## ZrTiN2 (R-3m)
r²SCAN results
calculated density: 6.431 g/cm³
average nearest-neighbor distance: 2.186 Å
lattice parameter a: 3.129 Å
unit-cell edge length c: 15.26 Å
shortest interatomic distance involving Ti: 2.162 Å

## ZrIrPdAl (F-43m, No. 216)
GGA-PBEsol results
density of states within about 0.2 eV of the Fermi energy: 0.562 states/eV per atom
mean Fermi velocity ⟨vF⟩: 4.474 10⁵ m/s
direction-averaged Drude plasma frequency: 4.545 eV
orientation-averaged ρλ product: 11.99 10⁻¹⁶ Ω m²

## δ-AuSn (P63/mmc), +2.4% biaxial strain in the (0001) plane
GGA-PBEsol results
lowest ω_opt(Γ) (< 0 if imaginary): 41.81 cm^-1

## Ba3B2Ti3O12 (P-62m), -0.8% biaxial strain in the (0001) plane
HSE results
theoretical band gap: 3.73 eV

## zinc-blende ZnS, biaxial ε∥ = -1%, (110) plane
LDA+U results
elastic strain energy: 2.038 meV/atom
mean in-plane normal stress in the tension-positive convention: -1.645 GPa

## RbMgAuTe₂ (Cmme, No. 67)
SOGGA results
remark: without LO-TO splitting
highest Γ-point phonon frequency: 286 cm^-1

## Rb₃LaCl₆ (R-3, No. 148)
r²SCAN results
formation energy: -2.46 eV/atom

## Rb4AuBr2Cl (P2/m)
GGA-PBEsol results
Debye temperature ΘD from the average sound velocity: 128.4 K

## CdAt2 (R-3m), at 1.5 GPa
optB88-vdW results
lowest ω_opt(Γ) (< 0 if imaginary): 41.26 cm^-1

## BaMgAsBr (P4/nmm, No. 129)
HSE results
theoretical band gap: 1.84 eV

## BePbSb₂ (I-42d, No. 122), biaxial ε∥ = +1%, (100) plane
AM05 results
density of states within about 0.2 eV of the Fermi energy: 0.145 states/eV per atom
elastic strain energy: 1.139 meV/atom
mean in-plane normal stress in the tension-positive convention: 0.647 GPa

## WPtAg (P4/nmm)
HSE results
formation energy: -0.13 eV/atom